* monoclinic ZrO2 [P21/c], Sc on Zr's site next to interstitial H, charge +1, spin 1/2, about C1 symmetry, nucleus: H with 1 O at 0.98 Å and 1 Sc at 2.28 Å, part of the defect, 2.66 Å from the atom with the most spin: r²SCAN on HSE06 geometries (remark: a lower, rearranged state exists) isotropic hyperfine constant a of the ¹H nucleus 0.22 MHz, T(¹H) (A∥ = A_iso + 2T) 2.62 MHz, net unpaired spin inside the atomic Voronoi polyhedron -0.001 electrons
* cubic Y2O3 [Ia-3], F on O's site next to interstitial H, charge -1, spin 1/2, about C1 symmetry, nucleus: H with 4 Y at 2.30 to 2.43 Å, 1 F at 2.48 Å and 4 O at 2.55 to 2.63 Å, part of the defect, 4.5 Å from the atom with the most spin: DFT-HSE06 isotropic hyperfine constant a of the ¹H nucleus 0.21 MHz, T(¹H) (A∥ = A_iso + 2T) 0.37 MHz, net unpaired spin inside the atomic Voronoi polyhedron 0.000 electrons
* θ-alumina, Al-site Hf next to interstitial H (Hf_{Al}–H_{i}), charge -1, spin 1/2, on the Al site with 6 O at a mean 1.93 Å, about Cs symmetry, nucleus: H with 2 Al at 1.77 Å and 1 Hf at 1.96 Å, part of the defect, 1.96 Å from the atom with the most spin: DD-PBE0 on HSE06 geometries isotropic hyperfine constant a of the ¹H nucleus -26.2 MHz, T(¹H) (A∥ = A_iso + 2T) 7.94 MHz, net unpaired spin inside the atomic Voronoi polyhedron 0.109 electrons
* wurtzite AlN [P63mc], B on Al's site next to interstitial H, charge 0, spin 1/2, about Cs symmetry, nucleus: H with 1 N at 1.02 Å, part of the defect, 1.88 Å from the atom with the most spin: r²SCAN on HSE06 geometries (remark: this charge is never the stable one) isotropic hyperfine constant a of the ¹H nucleus 1.09 MHz, T(¹H) (A∥ = A_iso + 2T) 8.21 MHz, net unpaired spin inside the atomic Voronoi polyhedron 0.028 electrons
* 4H-silicon carbide, Si-site vanadium next to interstitial H, 4H polytype, charge -2, spin 1, on the quasi-cubic site of Si, about Cs symmetry, nucleus: H with 1 V at 1.70 Å and 3 Si at 1.86 to 1.87 Å, part of the defect, 1.7 Å from the atom with the most spin: r²SCAN on HSE06 geometries isotropic hyperfine constant a of the ¹H nucleus -15.5 MHz, T(¹H) (A∥ = A_iso + 2T) 13.4 MHz, net unpaired spin inside the atomic Voronoi polyhedron 0.059 electrons
* hexagonal La2O3 [P-3m1], Si on La's site next to interstitial H, charge +1, spin 1/2, about C1 symmetry, nucleus: H with 1 O at 0.97 Å and 2 La at 2.79 to 2.82 Å, part of the defect, 2.79 Å from the atom with the most spin: DFT-HSE06 (remark: this charge is never the stable one; probably depends on the cell's size) isotropic hyperfine constant a of the ¹H nucleus 0.20 MHz, T(¹H) (A∥ = A_iso + 2T) 0.83 MHz, net unpaired spin inside the atomic Voronoi polyhedron 0.002 electrons
* o-hafnium oxide [Pca21], Hf-site Al next to interstitial H (Al_{Hf}–H_{i}), charge -1, spin 1/2, about C1 symmetry, nucleus: H with 1 O at 0.98 Å and 1 Hf at 2.38 Å, part of the defect, 2.74 Å from the atom with the most spin: r²SCAN on HSE06 geometries (remark: this charge is never the stable one; the electron may be partly the host's own) isotropic hyperfine constant a of the ¹H nucleus 21.0 MHz, T(¹H) (A∥ = A_iso + 2T) 1.57 MHz, net unpaired spin inside the atomic Voronoi polyhedron 0.010 electrons
* c-boron nitride, B-site Mg next to interstitial H (Mg_{B}–H_{i}), charge -1, spin 1/2, about C3v symmetry, nucleus: H with 3 B at 1.61 Å, 1 Mg at 1.67 Å and 3 N at 1.83 Å, part of the defect and with the most spin: PBEsol on HSE06 geometries (remark: this charge is never the stable one) isotropic hyperfine constant a of the ¹H nucleus 1137 MHz, T(¹H) (A∥ = A_iso + 2T) 1.10 MHz, net unpaired spin inside the atomic Voronoi polyhedron 0.446 electrons